Simulation summary

[WC] YNbO₄ in P2/c, monoclinic, initial space group Pc: ΔE relative to P2/c = 0.00 meV per atom
[r²SCAN] SnGe in F-43m: ΔE relative to P2/c = -243.4 meV per atom
[MS2] LuTaO₄ in Pc, monoclinic (remark: doubtful: it includes the strain energy of another functional's geometry): ΔE relative to P2/c = 32.67 meV per atom